{"compound": "a 3-atom In cluster on Pt(111)", "system": "lowest form found, unreacted with the surface", "method": "RPBE", "remark": "the same calculation in r2SCAN+rVV10 missed its lab check", "cluster binding energy per atom vs. separated adatoms on the surface (positive = bound) [eV]": -0.11, "ΔE for detaching one adatom to infinite separation on the surface [eV]": -0.18, "per-atom atomization energy of the supported cluster, to free atoms and the bare surface [eV]": 3.15}
{"compound": "a 4-atom Al cluster on bare Si(100), with buckled dimers (p(2×2))", "system": "lowest form found, unreacted with the surface", "method": "DFT-PBEsol", "remark": "the same calculation in r2SCAN+rVV10 missed its lab check", "cluster binding energy per atom vs. separated adatoms on the surface (positive = bound) [eV]": 0.48, "ΔE for detaching one adatom to infinite separation on the surface [eV]": 0.53, "E/atom above the bulk metal [eV]": -0.03, "ΔE of fission into supported clusters of size 2 and 2 [eV]": 0.29}